Simulation summary

Task: estimate the PBEsol result for Cd-site Ge (Ge(Cd)) in rock-salt cadmium(II) oxide (1 in 16).
Answer: substitution energy -0.46 eV

Task: estimate the PBEsol result for a neutral B self-interstitial (B(i)) in cubic MgRh3B (Pm-3m) (35-atom cell, from the pure elements).
Answer: formation energy -0.66 eV

Task: estimate the PBEsol result for Si-site Ga (Ga(Si)) in trigonal La3CuAl3Si2 (P31m) (1 in 6).
Answer: density of states within about 0.4 eV of the Fermi level 0.504 states/eV per atom

Q: What does MACE-MPA-0 (machine-learned potential) give for a neutral Ni antisite on the Zr site (Ni(Zr)) in hexagonal Zr2NiAsP (P63/mmc) (30-atom cell, from the pure elements)?
A: The formation energy is 2.81 eV.

Q: What does optB86b-vdW give for the (0 1 0) surface of monoclinic Ge2Bi2Se5 (Cm) (11.5 Å film)?
A: The electron affinity is 3.97 eV.

Q: What does PBEsol give for the (0 0 1) surface of monoclinic AgGaOS (P21/c) (11.6 Å film)?
A: The theoretical smallest direct gap is 1.655 eV.

Q: What does PBEsol give for a neutral Mo antisite on the W site (Mo(W)) in a sheet of WMoSeTe3 (36-atom cell) (remark: doubtful)?
A: The electron affinity is 3.88 eV.

Q: What does PBEsol give for Ag4CuAuV2Te8 (I-4m2) (remark: doubtful)?
A: The mean electron effective mass is 2.76 m_e.

Task: estimate the AM05 result for the (10-10) surface of hexagonal Mg5Bi (P-62m) (4.8 Å film).
Answer: work function 2.87 eV

Q: What does HSE06 give for Cu-site Cd (Cd(Cu)) in tetragonal Cs5CuO2Te (P4/mmm) (1 in 4) (remark: doubtful)?
A: The net spin moment of the cell is 1 μB.

Q: What does r2SCAN give for orthorhombic Nb3Co8Al (Pmmm) (remark: doubtful)?
A: The net magnetic moment is 0.11 μB/atom.

Task: estimate the r2SCAN result for a neutral H interstitial in La3ScO (Pm-3m) (35-atom cell).
Answer: density of states within about 0.4 eV of the Fermi level 0.916 states/eV per atom

Task: estimate the r2SCAN result for orthorhombic Zr5CN4 (Immm).
Answer: lattice constant a 3.262 Å, lattice constant b 4.609 Å and lattice constant c 16.31 Å

Task: estimate the TASK result for a nanosheet of rhombohedral Sb2SSe2 (R-3m) (1 layer).
Answer: electron affinity 4.23 eV

Q: What does HISS give for the (0 1 0) surface of monoclinic Ge6SiC (Cm) (9.4 Å film)?
A: The theoretical band gap is 0.53 eV.

Task: estimate the HSE06 result for Ag substituting for Ru (site 3 of 4) in Ru7Rh2Pt (P-6m2) (14.3% Ag).
Answer: density of states within about 0.4 eV of the Fermi level 0.738 states/eV per atom

Task: estimate the r2SCAN result for Ge-site In (In(Ge)) (site 3 of 4) in tetragonal ordered Ge0.7Si0.3 (I-4m2) (1 in 21).
Answer: substitution energy 0.84 eV

Q: What does vdW-DF-cx give for monoclinic BaCaPdO3 (C2/c) (remark: doubtful: the cell and its end members may not have kept one structure)?
A: The energy of mixing from Ba2PdO3 and Ca2PdO3 in the Immm structure is 78.29 meV/atom.

Task: estimate the HSEsol result for a slab model of the (11-20) surface of Sc2InS (about 9 Å thick (on the ordered crystal's own axes), with Te for the outermost S).
Answer: theoretical band gap 0.00 eV

Task: estimate the PBEsol result for the (1 0 0) surface of orthorhombic LuCoH3 (Cmcm) (7.1 Å film).
Answer: electron affinity 3.16 eV

Task: estimate the HSE06 result for a neutral W vacancy in Ca2CoWO6 (P21/c) (40-atom cell, from the pure elements) (remark: doubtful: it includes the strain energy of another functional's geometry).
Answer: formation energy 11.61 eV

Task: estimate the HSE06 result for monoclinic Y2C3N6 (C2/m).
Answer: theoretical widest gap near the Fermi level 3.618 eV and theoretical gap between filled and empty levels 3.618 eV

Task: estimate the PBEsol result for the (10-10) surface of rhombohedral BaCu4As2 (R-3m) (4.8 Å film).
Answer: work function 3.71 eV

Q: What does HSE06 give for Ti-site Sc (Sc(Ti)) in cubic Ti4As3 (I-43d) (1 in 16)?
A: The density of states within about 0.4 eV of the Fermi level is 0.540 states/eV per atom.

Q: What does HSE06+D3 give for a nanosheet of hexagonal YHBrI (P63mc) (3 layers)?
A: The height between the outermost atoms is 19.18 Å and the mean spacing of the layers is 7.590 Å.

Q: What does HSE06 give for Al-site Na (Na(Al)) (1-fold site) in rhombohedral aluminium carbide (6.25% Na) (remark: doubtful: the moment doesn't fit the electron count, so bands are partly filled on this k-mesh)?
A: The theoretical widest gap near the Fermi level is 1.552 eV, the theoretical gap between filled and empty levels is 0.000 eV, the net spin moment of the cell is 1 μB and the largest spin moment on one atom is 0.333 μB.
Experiment gives undoped Al4C3 (R-3m) a band gap of 3.0 eV (approximate value).

Task: estimate the r2SCAN result for the (1 1 0) surface of tetragonal AgIn4 (I4/m) (14.6 Å film).
Answer: theoretical band gap 0.00 eV

Q: What does mBEEF give for the (0 1 0) surface of orthorhombic HfRuSi (Pnma) (6.1 Å film)?
A: The work function is 4.49 eV.

Q: What does PBEsol give for PdCuSn (I4/mmm)?
A: The density of states within about 0.2 eV of the Fermi level is 0.339 states/eV per atom, the shear modulus (Hill average) is 36.22 GPa, the Young's modulus (Hill average) is 99.60 GPa, the elastic constant C11 is 160.3 GPa, the elastic constant C12 is 128.0 GPa and the elastic constant C13 is 113.5 GPa.

Q: What does MS-B86bl give for orthorhombic Mg5Y6Bi (Immm)?
A: The density of states within about 0.4 eV of the Fermi level is 0.770 states/eV per atom.

Q: What does r2SCAN give for a neutral Ti vacancy (14-fold site) in Ti2V5W5 (P3m1) (36-atom cell)?
A: The density of states within about 0.4 eV of the Fermi level is 1.134 states/eV per atom.

Task: estimate the PBEsol+DMFT result for monoclinic Ti2Ta2C3 (C2/m).
Answer: theoretical band gap 0.00 eV